DFT results

[HSE06] non-crystalline La0.37Si0.34Al0.19Ta0.1O1.77 (remark: a learned potential made the glass): calculated electronic band gap taking tail states into account = 5.629 eV
[HSE06] non-crystalline Si0.65Y0.35O1.825 (remark: a learned potential made the glass): calculated electronic band gap taking tail states into account = 5.789 eV
[HSE06] non-crystalline AlSiOxNy (Al:Si = 55:45, O:N = 81:19) (remark: a learned potential made the glass): calculated electronic band gap taking tail states into account = 4.683 eV
[HSE06] non-crystalline Si0.58Al0.24Y0.18O1.79 (remark: a learned potential made the glass): calculated electronic band gap taking tail states into account = 5.650 eV
[HSE06] amorphous Al64Si36 oxide (remark: a learned potential made the glass): calculated electronic band gap taking tail states into account = 5.544 eV
[HSE06] non-crystalline Al0.43Y0.27Si0.16Ta0.14O1.72 (remark: a learned potential made the glass): calculated electronic band gap taking tail states into account = 5.371 eV
[r²SCAN] non-crystalline SiAlOxNy (Si:Al = 72:28, O:N = 87:13) (remark: a learned potential made the glass): calculated electronic band gap taking tail states into account = 4.168 eV
[r²SCAN] non-crystalline SiMgTiOxNy (Si:Mg:Ti = 61:29:10, O:N = 69:31) (remark: a learned potential made the glass): calculated electronic band gap taking tail states into account = 2.312 eV